First-principles data

| crystal | symmetry | system | functional | remark | result | experiment |
|---|---|---|---|---|---|---|
| Cl6 Mg1 Rb1 Rh1 | P312 | - | r2SCAN meta-GGA | doubtful | hole effective mass mh* harmonically averaged over directions 4.944 m_0 | - |
| MgSn2Sb2 | Cmc21 | (110) surface, 9.1 Å film | r²SCAN+SOC | doubtful: the gap is so narrow that the bands may be crossed or inverted | calculated minimum direct band gap 0.202 eV | - |
| rock-salt SnSe | Fm-3m | point defect Te_{Sn}, 1 in 16 | HSE06 hybrid DFT | - | calculated HOMO-LUMO energy gap ΔEHL 0.000 eV | - |
| C15 TiCo2 | - | point defect Cr_{Ti}, 1 in 8 | BEEF-vdW | doubtful | substitutional energy 1.09 eV | - |
| Ge4 Ir2 La1 Sr1 | Amm2 | - | PET-OMAD-S (machine-learned potential) | without LO-TO splitting | highest phonon wavenumber at q = 0 (without LO–TO splitting) 241 cm^-1 | - |
| Al1 As1 Ge1 Sr2 | P21/m | (010) face, 12.8 Å film | GGA-PBEsol | - | ionization energy 3.31 eV | - |
| Ba4 Br2 Pd1 Pt1 | P2/m | neutral point defect Br_{i}, 32-atom cell | HSE06 hybrid DFT | - | density of states within about 0.4 eV of the Fermi energy 0.458 states/eV per atom | - |
| TiSn4Se10 | C2/m | sheet, 1 layer | r2SCAN meta-GGA | - | conduction band minimum below the vacuum level 5.69 eV | - |
| zinc-blende AlAs | F-43m | (110) surface, 12.1 Å film | PBE0@PBE | - | ionization energy 6.10 eV | AlAs (F-43m): ionisation energy = 6 eV |
| Ga2Te5 | I4/m | (101) surface, 15.4 Å film | HSE06 hybrid DFT | - | mean nearest-neighbour distance 2.637 Å; separation of the film's two opposite outermost atomic planes 14.55 Å; shortest nearest-neighbor distance 2.527 Å | - |
| Bi1 In1 | P-6m2 | (11-20) face, 5.1 Å film | r2SCAN meta-GGA | doubtful | density of states within about 0.2 eV of the Fermi energy 0.514 states/eV per atom | - |
| Pt4SSe5Te2 | P1 | neutral Pt-on-Te antisite (site 1 of 2), 24-atom cell, from the pure elements | r2SCAN meta-GGA | doubtful: it includes the strain energy of another functional's geometry | energy of formation 1.05 eV | - |
| Al2 C2 Hf3 Nb1 | P3m1 | point defect Zn_{Al} (next to 6 Al, 3 Hf and 3 Nb), 1 in 8 | r2SCAN meta-GGA | - | density of states within about 0.4 eV of the Fermi energy 0.346 states/eV per atom | - |
| ordered GaP0.5As0.25Sb0.25 | P-4m2 | - | DFT-LDA | - | calculated largest gap near EF 0.352 eV; calculated HOMO-LUMO energy gap ΔEHL 0.352 eV | - |
| Al1 F6 Fe1 | P-31c | neutral point defect V_{Fe}, 48-atom cell | r²SCAN+rVV10 | - | calculated largest gap near EF 1.868 eV; calculated HOMO-LUMO energy gap ΔEHL 0.954 eV | - |
| PtNiAl2 | Fm-3m | (110) surface, 10.5 Å film | MS0 | - | work function φ 4.87 eV | - |